* gallium nitride (GaN), substitutional Ag impurity at the Ga site, at the chemical-potential limit giving the lowest formation energy, Δμ(Ag) = 0 eV, Δμ(Ga) = -0.27 eV (elemental references): r2SCAN with HSE06 band edges + a polaron self-interaction correction (remark: not checked against measurements) formation energy at the VBM for charge state -1 7.22 eV, formation energy ΔE_f with the Fermi level at the center of the bandgap 5.62 eV
* (110) facet of CoSi2, Co/Si-terminated, with adsorbed CHC, 1.21 nm² surface supercell: RPBE//rev-vdW-DF2 (remark: not checked against measurements) mean formation energy per adsorbate at 0.8 per nm², against CH4(g) and H2(g) 3.74 eV, mean formation energy per adsorbate at 3.3 per nm², against CH4(g) and H2(g) 3.83 eV, mean formation energy per adsorbate at 4.9 per nm², against CH4(g) and H2(g) 3.94 eV, mean formation energy per adsorbate at 6.6 per nm², against CH4(g) and H2(g) 4.08 eV
* CH3C(CH)CC(CH)CH3(a) → CH3C(C)CC(CH)CH3(a) + H(a) on the Ru(10-11) facet: RPBE//rev-vdW-DF2 activation energy from the adsorbed reactant 0.70 eV
* amorphous Si3N4 with 4.3 NH2 and 4.3 NH per nm², carrying the product of Ru(chd)(CO)3 → Ru(chd)(CO)2* + CO, reaction Ru(chd)(CO)2* + H2 → Ru(chd)(CO)(H2)* + CO (with the co-reactant's H-H bond parted), 1.16 nm² surface unit cell: r2SCAN+rVV10 (remark: not checked against measurements; its edge-sharing tetrahedra may be unusually reactive; one patch of a glass that a learned potential made; the slab has a lower form) reaction energy before product desorption, relative to the separated reactants 1.13 eV, reaction energy to the fully separated products, referenced to the separated reactants 1.41 eV, desorption energy E_des of the gas-phase product 0.28 eV
* dimer-reconstructed Si(100)-(2×1) surface with each dimer atom capped by one H, etch step (*Ge)(*Si)(*SiH)SiF + HF(g) + H2O(g) → (*Si)(*SiH)SiF2 + *GeH + H2O(g) (HF breaking the Si-Ge back bond, with H2O as the proton's relay; Ge in place of one of the site's Si neighbours), surface unit cell of 1.18 nm²: r2SCAN+rVV10 (remark: the saddle covers only a later part of the step) difference in zero-point energy between the transition state and the adsorbed state (TS minus adsorbed) -0.11 eV, zero-point correction to the apparent activation barrier, measured from the separated reactants 0.07 eV
* am-InGaZnO4 with a surface OH concentration of 6.9 per nm², Cl atom (in Cl2HSi; bonded to Si; accepting an H bond from O; one of 2 alike) of reacted SiHCl3 (split into Cl2HSi (on O) and Cl (on Ga)), 0.86 nm⁻² coverage: r2SCAN+rVV10 (remark: one small patch, and a learned potential made the glass; the surface is metastable, as it has a lower form; other products may be lower) d_Cl-Si 2.08 Å, hydrogen-bond distance to the H of the donor O–H group 2.29 Å, height z (z = 0 at the top heavy atom of the adsorbate-free surface) 0.9 Å
* amorphous InGaZnO_x (In/Ga/Zn molar ratio 4/2/3), In atom (bonded to 4 O; to 5 O without the defect; 3.89 Å from the defect) at an O vacancy (charge +2; the missing O was bonded to 1 In, 1 Ga and 2 Zn; nearest metals Zn at 2.1 Å, In at 2.5 Å, Ga at 2.6 Å, Zn at 2.7 Å and Zn at 3.5 Å): HSE06 on r2SCAN geometries (remark: such values missed their lab check, which had only other elements; a learned potential made the glass; includes a lasting rearrangement of the glass) ¹¹⁵In nuclear quadrupole coupling constant (C_Q) 275 MHz
* the gas-phase dissociative electron attachment e⁻ + Nb(OMe) → Nb + OCH3⁻: PBE0-D3(BJ)//ωB97X-D3(BJ) (remark: not checked against measurements) thermochemical threshold at 0 K 2.66 eV